First-principles data

1. AgHS in Aem2, +1.5% biaxial strain in the (100) plane, other dimensions held: G0W0+BSE refractive index at 589 nm with excitons 2.387
2. Zr2VC3 in P-3m1, trigonal: DFT-PBEsol volume 11.3 Å³/atom